r2SCAN+U+rVV10 gives FeGaCl5 [C2/c, monoclinic] a conduction-band effective mass along b of 8.0 m₀, a mn* at 4° to the bc-plane normal of 8.4 m₀ and an effective mass of electrons at an angle of 4° to the crystallographic c axis of 14 m₀.

r2SCAN+rVV10 gives CsRbAgAs [P21/m, monoclinic] a conduction-band effective mass along b of 0.25 m₀, an electron m* (∥ a) of 0.48 m₀ and an out-of-plane (⊥ ab) electron effective mass m* of 0.68 m₀.